[r2SCAN ΔSCF] bixbyite yttrium sesquioxide, Zr substituting for Y adjacent to Al substituting for Y, charge +1, on the Y site with 6 O at 2.28 Å and the Y site with 6 O at 2.25 to 2.33 Å, atom: Al with 4 O at 1.81 to 1.91 Å, part of the defect (remark: such values missed their lab check, which had only other elements): ΔEB(Al 2p) relative to Al_Y (q = 0) = 0.41 eV, Al 2p initial-state CLS vs. Al_Y (q = 0) = 0.40 eV, final-state screening term in ΔEB(Al 2p) relative to Al_Y(q = 0) = 0.01 eV
[DD-PBE0] O-vacancy defect in an a-In-La-O film composition of In:La = 5:1 (atomic), mean of the values at the individual sites (remark: a learned potential made the glass; not checked against measurements; some of its traps are shallow in r2SCAN, and may ionise in a larger cell; at some sites another trap is over 1 eV lower): trap depth Ec − Et (2+/0) = -0.11 eV, EC − ε(+2/0) after any downhill hop in each charge state = -0.20 eV, EC − ε(+2/0), both charge states at one site = 0.02 eV
[r2SCAN] amorphous Ga-Zn oxide (Ga:Zn = 1:5), O atom (bonded to 1 Ga and 2 Zn; 2.68 Å from the defect) at interstitial H (charge -1; as H on metal; nearest metals Zn at 1.6 Å, Ga at 2.6 Å, Zn at 2.7 Å, Zn at 3.0 Å and Ga at 3.0 Å) (remark: not checked against measurements; a learned potential made the glass; usually not the lowest form at this charge; includes a lasting rearrangement of the glass; without the cell's charged background, about 0.2 eV higher per unit of positive charge; with the core hole its sign may differ): O 1s BE shift (initial state only) vs. mean O BE of the defect-free film = -0.58 eV, initial-state O 1s core-level binding energy shift relative to the same atom in the defect-free structure = -0.15 eV
[r2SCAN with a full core hole] amorphous In-Zn oxide (In:Zn = 1:2), O atom (neighbours Zn at 1.95 Å (which has 4 O), Zn at 2.00 Å (4 O), In at 2.10 Å (5 O), Zn at 2.45 Å (3 O); 3.34 Å from the defect) at an O vacancy (charge 0; the missing O was bonded to 1 In and 2 Zn; nearest metals Zn at 1.6 Å, Zn at 1.6 Å, In at 1.9 Å, Zn at 3.3 Å and Zn at 3.4 Å) (remark: such values missed their lab check; a learned potential made the glass): oxygen K-edge absorption threshold shift ΔE relative to the same atom in the absence of the defect = -0.35 eV, centre-of-gravity shift of the O K-edge absorption spectrum with respect to the same atom in the defect-free cell = 0.02 eV
[r2SCAN+rVV10//rev-vdW-DF2] the reaction CH3OH* → CH2OH* + H* on Ir(111) precovered with 2.9 CH2CHCH2 per nm², 1.03 nm² cell (remark: the same calculation in rev-vdW-DF2 missed its lab check on clean surfaces' barriers): reaction barrier measured from the adsorbed reactant = 0.75 eV, reverse barrier height, Eb,rev, from products at infinite separation on the surface = 1.07 eV, transition-state energy referenced to the vapor-phase reactant = 0.14 eV
[RPBE on rescaled r2SCAN geometries] cubic wolfram (Pm-3n), Br–vacancy complex, lowest-energy W site (remark: not checked against measurements): common logarithm of the vacancy content per matrix atom that puts half of the Br in Br–vacancy complexes at 100 °C = -101.2, common logarithm of the vacancy content per matrix atom that puts half of the Br in Br–vacancy complexes at 400 °C = -56.4, common logarithm of the vacancy content per matrix atom that puts half of the Br in Br–vacancy complexes at 800 °C = -35.7
[HSE06] 4H-carborundum, interstitial F atom adjacent to S substituting for C, 4H polytype, charge 0, spin 1/2, on the hexagonal site of C, about Cs symmetry, nucleus: Si with 4 C at 1.87 to 1.89 Å, 3.12 Å from the atom with the most spin, mean of 2 alike (remark: probably depends on the cell's size): local spin population from Voronoi analysis = 0.016 electrons, l = 0 projected spin population in the atom's PAW sphere = 0.003 electrons, p-projected spin magnetization within the atom's PAW sphere = 0.004 electrons, d-projected spin magnetization within the atom's PAW sphere = 0.002 electrons
[PBEsol ΔSCF on HSE06 geometries] a-HfO2 on a-InGa3Zn2O8, added F atom (bonded to 1 Zn at 2.02 Å and 1 Hf at 2.04 Å with an angle of 122°; 0.5 Å into the amorphous HfO2 from the interface) at an O vacancy with added 2 F (charge +2; 1.5 Å into the amorphous HfO2 from the interface) in a stack (remark: atoms' shifts narrowly missed their lab check; one small model of the interface; includes a wider rearrangement of the stack): core-level F 1s binding energy (on a scale that puts the mean O 1s line of the amorphous HfO2 at 531 eV, calibrated to one measured line of each element) = 685.37 eV
[r2SCAN] wurtzite GaN (P63mc), Mn on Ga's site next to S on N's site, charge +1, Cs symmetry, local vibrational mode: the 3rd highest of 3, in a phonon gap (remark: its lab check passed, but had no case like this): harmonic frequency = 373 cm^-1, harmonic frequency with ³⁴S substituted for the defect's ³²S = 366 cm^-1
[PBEsol] O-vacancy diffusion along the (100) twin boundary in m-ZrO2, Q = 0 (remark: the same calculation in r2SCAN missed its lab check; a carrier is delocalized, so it depends on the cell's size): migration energy barrier in the [010] direction = 2.30 eV
[HSE06] hafnium zirconate (Pc), N substituting for O adjacent to Al substituting for Zr, polar orthorhombic phase, Hf and Zr in alternate (001) planes, charge +1, spin 1/2, on the O site with 1 Hf and 2 Zr at a mean 2.11 Å, about C1 symmetry, nucleus: O with 1 N at 1.41 Å, 1 Zr at 2.16 Å and 1 Hf at 2.26 Å, 1.41 Å from the atom with the most spin: isotropic ¹⁷O HFCC = -7.82 MHz, anisotropic part b of the ¹⁷O hyperfine interaction (A∥ = a_iso + 2b) = -18.8 MHz, ¹⁷O quadrupolar coupling constant CQ = -11.8 MHz, nuclear quadrupole coupling asymmetry η = 0.55, local spin population from Voronoi analysis = 0.097 electrons, l = 0 projected spin population in the atom's PAW sphere = 0.001 electrons
[rev-vdW-DF2] Si(111) surface with all other sites capped by H, band of the bend of SiH bonded to three Si (4 modes per cell) beside the reacting site before the step B2H6(g) → BH3* + BH3(g) (at two neighbouring top atoms (bare Si and bare Si)), lateral cell size 1.2 nm² (remark: not checked against measurements): surface-normal component of the infrared intensity per cell = 0.0 km/mol
[r2SCAN+rVV10] a-Zr2Al2O7, reaction Zr-O + HCl → Zr-Cl + H-O of one molecule with one Zr-O bond, at one 2.17 Å bond picked as typical, with the attacked Zr bonded to 8 O, and the leaving O to 1 Al and 2 Zr at angles of 97° and 112° to the bond, before the molecule comes (remark: a learned potential made the glass): net Bader charge of the zirconium atom under attack = 2.66 e, partial charge (Bader) on the leaving O = -1.43 e
[r2SCAN+rVV10] calcium- and tin-codoped wurtzite GaN, with 8.33% and 8.33% of cation sites occupied, respectively, stress-free, single Ga40Ca4Sn4N48 special quasirandom structure, lowest-barrier path found without constraints for polarization reversal in 48 formula units: volume per cation site at the transition state = 24.56 Å³, lattice parameter ratio c/a of the transition-state structure = 1.622, calculated energy gap (at the transition state) = 1.51 eV
[harmonic transition-state theory on rev-vdW-DF2] reaction Cu(dmap)2* → Cu(dmap)* + dmap* on Al-terminated θ-CuAl2(001), dmap: 1-dimethylamino-2-propoxide (remark: this method missed its lab check on barriers): log10 of the reverse rate constant in s⁻¹ at 300 °C, per site at unit coverages = 2.3, log10 of the reactive sticking coefficient at 300 °C = 0.0
[PBEsol] individual cobalt atom adsorbed on the (111) surface of rhodium under an equibiaxial compressive strain of 1.5% (remark: the same calculation in r2SCAN+rVV10 missed its lab check on metal adatoms): ΔE_ads from the free atom (negative = exothermic) = -4.318 eV
[r2SCAN] orthorhombic molybdenum mononitride (Pnma), In(i) diffusion, lattice constants b < c < a: Q_Bader(In), lowest-energy state = 1.32 e, μ(In) in the lowest-energy state = 0 Bohr magnetons, ΔV_rel (ground state) = 29.2 Å³, shortest In-N distance in the lowest-energy state = 2.24 Å, shortest In-Mo distance in the lowest-energy state = 2.77 Å
[r2SCAN] antiferrodistortive strontium titanium trioxide, Os substituting for Ti, overall spin moment 2 μB when the defect charge is 0, 1 μB when it is -1 (remark: depends on the cell's size; may include a distortion of the host itself; such energies were too low in their lab check): vertical photoionisation energy for electron release from charge state -1 = 0.77 eV, classical (Franck-Condon) emission energy for radiative hole capture at charge -1 = 1.53 eV
[B3LYP-D4/C-PCM] GaCl2(H2O)-NHGa(OH)2(H2O) + H2O2(aq) Ga-N bond-cleavage step without O-O scission, on a cluster model of GaN, 3 additional explicit waters, etchant concentration 1 mol/L, via initial coordination of the entering group to the metal (remark: this method missed its lab check; the metal has fewer neighbors than in many solids, so may react far more easily than its film; the metal may hold too few waters; ωB97M-V's barriers on metals are below measured ones; forms with a further bridge, which can be much lower, were left out): rise in G at 25 °C evaluated between the same two points as the ωB97M-V barrier = 72.1 kJ mol⁻¹
[r2SCAN on r2SCAN+rVV10 geometries] bare TiO2 rutile (110) surface, O atom (in OH; bonded to H, and to Ti of the surface) of the adsorbed product of the step H2O → OH* + H* (H2O dissociates at a bond to H), coverage = 0.87/nm2 (remark: the product may have lower forms): ground-state QTAIM charge of O = -1.17 e, Bader charge of O with the core hole (hole charge included) = -0.74 e, core-hole-induced increase in the adsorbate's Bader electron count (overestimates CT) = 0.39
[r2SCAN] amorphous mixed oxide of indium, gallium and zinc in the atomic proportions 2:1:3, 12 Ga atoms, pristine structure from quench run 4 (remark: not checked against measurements; a learned potential made the glass): mean initial-state ΔEB(Ga 1s) for the 10 sites with Ga–O coordination number 4 (zero at the mean of all Ga sites) = -0.01 eV
[r2SCAN+rVV10//rev-vdW-DF2] SiF3I* dissociation to SiF3* + I* over Si-terminated HfSi(210) (lattice constants b < c < a) (remark: not checked against measurements): reaction energy relative to isolated adsorbed species, without coadsorbate interactions = -1.43 eV
[r2SCAN-D4//ωB97X-D3(BJ)] HfI4 + GeH3 → HfI3 + GeH3I (abstraction, gas phase) (remark: the same calculation in ωB97M-V missed its lab check on transition metals' reaction enthalpies; strong spin-orbit coupling is left out): enthalpy of reaction at 298 K = 69.4 kJ mol⁻¹
[HSE06] interstitial H near the interface of SiO2 on Si0.5Ge0.5(001) strained to Si, on the a-SiO2 side, 0.6 Å from interface 1, bonds to Si: 1 at charge +1, 1 at charge -1 (remark: one site in one model; includes a wider rearrangement of the stack; its rebonding leaves an atom further out short of a bond; this method missed its lab check; includes rebonding): defect transition level above the valence band of Si0.5Ge0.5 for charge 0 → +1, without lattice relaxation after the transition = -0.09 eV, relaxation energy after the vertical transition from charge 0 to +1 = 0.54 eV, mass-weighted atomic displacement on charge capture or emission, ΔQ (+1/0) = 4.2 amu^½ Å
[rev-vdW-DF2//r2SCAN+rVV10] (101)-oriented alpha-cristobalite SiO2 with a silanol number of 4.9 OH/nm2 (all single silanols), reaction Sn-O-H* + SiMe3(NMe2) → Sn-O-SiMe3* + HNMe2 (next cycle's ligand exchange; following O-H* + SnCl4 → O-SnCl3* + HCl and then O-SnCl3* + H2O → O-SnCl2(OH)* + HCl and then O-SnCl2(OH)* + H2O → O-SnCl(OH)2* + HCl and then O-SnCl(OH)2* + H2O → O-Sn(OH)3* + HCl; the grafted Sn is bonded to one O and one OH of the surface), periodic cell with a 1.63 nm² cross section (remark: not checked against measurements; includes a rearrangement of the surface; other bonds change too; the reference surface relaxed to a lower form; the starting fragment isn't quite the equation's): energy of adsorption of the unreacted species (exothermic taken as negative) = -0.45 eV
[HSE06] β-gallium sesquioxide, interstitial C atom, charge +1, spin 1/2, about C1 symmetry, nucleus: O with 1 C at 1.40 Å and 2 Ga at 1.93 to 2.10 Å, 1.4 Å from the atom with the most spin (remark: this charge is never the stable one; the sign means little, as η is near 1): ¹⁷O quadrupolar coupling constant CQ = -6.92 MHz, nuclear quadrupole coupling asymmetry η = 0.90
[r2SCAN+rVV10] otherwise uncovered (10-10) surface of AlN, reaction Ga(CH3)2* → GaCH3* + CH3* (decomposition of an adsorbed fragment; the group's CH3 moves to a surface Al atom that is three or more bonds from its site, and its Ga atom bonds to a surface N atom that is two bonds from its site) at two bonded surface atoms (Al-H and N-Ga(CH3)2), 1.23 nm² slab cell (remark: this method missed its lab check on barriers): activation barrier = 0.23 eV, activation energy for the back reaction = 0.26 eV
[ωB97M-V//ωB97X-D3(BJ)] product complex of the gas-phase protolysis Sc(Me-amd)Cp2 + HCl → ScCp2Cl + HMe-amd, singlet; HMe-amd: N,N'-dimethylacetamidine, Me-amd: N,N'-dimethylacetamidinate (remark: not checked against measurements): enthalpy relative to the separated reactants at 298 K = -135.9 kJ mol⁻¹
[r2SCAN] cubic trinickel aluminide (Pm-3m), P(i) diffusion, P kick-out mechanism on the Ni sublattice, rate-limiting saddle for three-dimensional diffusion, 5 Ni and 2 Al around P, host Ni relaxed off-site (remark: run without spin, though r2SCAN would give the crystal moments): lower P vibrational frequency ħω normal to the jump path in a rigid host lattice = 34 meV, higher P vibrational frequency ħω normal to the jump path in a rigid host lattice = 50 meV
[transition-state theory with Eckart tunneling on ωB97M-V//ωB97X-D3(BJ)] reaction of SiI2(CH3)2 with HI to form SiI3CH3 and CH4 in the gas phase (remark: this method missed its lab check on rates): log10(k∞/k_coll) at 100 °C = -30.9, log10(k∞/k_coll) at 200 °C = -25.3, log10(k∞/k_coll) at 300 °C = -21.6, log10(k∞/k_coll) at 400 °C = -19.0
[LDA] bilayer WSSe at the midpoint between AbA/BcB and AbA/CaC stacking (bottom layer S-W-Se, top layer Se-W-S, read upward), under +2% biaxial strain, stacking listed bottom to top, anions in uppercase (remark: not checked against measurements): energy relative to AbA BcB stacking = 17.91 meV per unit cell, interlayer spacing d (between the facing atomic planes) = 3.240 Å
[PBEsol ΔSCF on r2SCAN+rVV10 geometries] bare Mo(110), I atom (bonded to Ti, and to 2 Mo of the surface; one of 2 alike) of intact adsorbed TiI4, coverage 0.89 per nm² (remark: its lab check passed, but had no case like this; partly dissociated, with a bond stretched by over 18%; at best metastable, as a reacted form is lower): EB(I 3d5/2) (EF = 0, calibrated to one experimental line) = 620.24 eV